Computed values

* MgPt2La2 (#127): GGA-PBEsol cell volume per atom 23.9 Å^3/atom
* HfC (#194): r²SCAN cell volume per atom 13.1 Å^3/atom
* RuMo2Ti2 (#139): GGA-PBEsol cell volume per atom 14.8 Å^3/atom
* Ni4K2Te3Se (#38): r²SCAN cell volume per atom 23.0 Å^3/atom
* Ta2CrZrC4 (#12): HSE cell volume per atom 11.2 Å^3/atom
* ZnAuYLa (#99): r²SCAN cell volume per atom 24.6 Å^3/atom
* Fr4OCl2 (#139): r2SCAN+D4 cell volume per atom 43.3 Å^3/atom
* ilmenite-type MgSnO3 (R-3): r²SCAN cell volume per atom 11.3 Å^3/atom